Computed values

compound  space group  system  method  remark  result
Si–N bond-breaking reaction between H2SO4 and Si(NH2)3-NH2 (silicon nitride in the cluster approximation) under aqueous conditions  -  reactants plus 3 explicit H2O, preformed etchant complex conc. 1 M, associative mechanism  B3LYP-D4/C-PCM  this method missed its lab check; ωB97M-V's Si-N barriers are far below those from measured etch rates  free energy difference at 25 °C between the two points that fix the ωB97M-V barrier (upper minus lower) 33.3 kJ/mol
Sc-alloyed AlN in the layered hexagonal phase (layers held flat, 25% Sc on cation sites, ordered in full columns along c)  -  σ = 0, Al36Sc12N48 supercell  HSE06 on r2SCAN+rVV10 geometries  this method missed its lab check  theoretical band gap (counting any defect levels) 2.66 eV
zinc-blende GaAs  F-43m, #216  N(i) defect, charge 0, spin 1/2, about C2v symmetry, nucleus: Ga with 1 N at 1.92 Å and 3 As at 2.42 to 2.56 Å, 3.01 Å from the atom with the most spin, mean of 2 alike  PBEsol on HSE06 geometries  the isotropic part lacks core polarization  gallium-69 contact hyperfine constant 158 MHz; axial hyperfine coupling constant b of ⁶⁹Ga (with A∥ = a + 2b) 5.05 MHz
bare Mo(110)  -  surface Mo atom (bonded to 10 Mo, and to S of the adsorbate; level with the adsorbate-free surface's top heavy atom; one of 2 alike) beside intact adsorbed PhSH, coverage 0.89 per nm²  RPBE ΔSCF on r2SCAN+rVV10 geometries  its lab check passed, but had no case like this; at best metastable, as a reacted form is lower  BE(Mo 3d5/2) relative to the Fermi edge with single-line experimental calibration 227.67 eV; ΔEB(Mo 3d5/2) relative to the substrate line -0.23 eV
polar orthorhombic HfO2 (space group 29) with cation-site Y at 12.5% and compensating O vacancies on 3.12% of the O sublattice  -  (001) layer biaxially strained by 0%, one Hf28Y4O62 quasirandom cell, no configurational averaging  LDA  not checked against measurements  mean static relative permittivity at constant strain 22.5; through-thickness static dielectric constant at fixed strain 25.1; mean electronic dielectric constant 4.99; static dielectric constant along the long a axis at fixed strain 19.6; static relative permittivity εr along the b axis at constant strain 22.8; low-frequency dielectric constant along [001], the polar axis, at constant strain 25.1
ZnO:In (P63mc, [In] = 1.2×10²¹ cm⁻³, 2.78% of Zn sites)  -  periodically repeated neutral dopants, lattice constants fixed at the undoped r2SCAN values, no SOC  r²SCAN  the same calculation in HSE06 missed its lab check  Burstein–Moss shift ΔEBM (undoped host, rigid bands, same electron concentration) 1.353 eV; electron effective mass from the plasma frequency (undoped host, rigid bands, same n) 0.470 m_e; unscreened plasma energy Ep for an equal density of conduction electrons in the frozen band structure of the undoped crystal 1.86 eV
amorphous Si3N4 with 4.3 NH2 and 4.3 NH per nm²  -  reaction Mo(cht)(CO)3 → Mo(cht)(CO)2* + CO (Mo(cht)(CO)3 = tricarbonyl(cycloheptatriene)molybdenum) at a full inhibitor layer of acetic acid (bound by AcOH + NH2* → C2H3O2* + NH3; 4.3 per nm²), less one molecule per cell,, 1.16 nm² cell, gas at 10 Pa  transition-state theory on rev-vdW-DF2//r2SCAN+rVV10  not checked against measurements; its edge-sharing tetrahedra may be unusually reactive; one patch of a glass that a learned potential made; the slab has a lower form; with estimated vibrations  log₁₀ of the net reaction rate per surface site (s⁻¹) at 150 °C, side reactions ignored -15.1; log₁₀ of the net reaction rate per surface site (s⁻¹) at 250 °C, side reactions ignored -12.5; log₁₀ of the net reaction rate per surface site (s⁻¹) at 350 °C, side reactions ignored -10.7
oxidative addition reaction CuCl + H2 → CuH2Cl in the gas phase  -  -  CCSD(T)//ωB97X-D3(BJ)  the same calculation in ωB97M-V missed its lab check on activation energies; a large T1 diagnostic; its basis overbinds saddles with such heavy atoms, so the barrier is probably too low  activation enthalpy ΔH‡ at 298 K for the triplet pathway from isolated reactants 328.9 kJ/mol
clean strained Si(001)-(2×1), ε∥ = −3.0%  -  reaction Sn (second layer) + Si (top layer) → Sn (top layer) + Si (second layer) (direct exchange between the top two layers; the two bonded atoms swap places directly, with no adatom or vacancy to help), in-plane supercell area 2.22 nm²  HSE06-D3(BJ)//r2SCAN+rVV10  not checked against measurements  reaction barrier 1.04 eV; barrier for the reverse reaction 1.89 eV
amorphous InGaZnO4 of low density (5.53 g/cm³)  -  -  r²SCAN  a learned potential made the glass  Ga coordination number distribution, CN = 4 82 %; Ga coordination number distribution, CN = 5 17 %; Ga coordination number distribution, CN = 6 1 %
the gas-phase dissociative electron attachment e⁻ + HfF4(PMe3) → HfF3(PMe3) + F⁻  -  -  PBE0-D3(BJ)//ωB97X-D3(BJ)  not checked against measurements  thermochemical threshold at 0 K 3.56 eV
gas-phase dissociative ionization e⁻ + AsCl2(OtBu) → AsCl(OtBu)⁺ + Cl + 2 e⁻  -  -  B2GP-PLYP-D3(BJ)//ωB97X-D3(BJ)  not checked against measurements  thermochemical threshold at 0 K 10.63 eV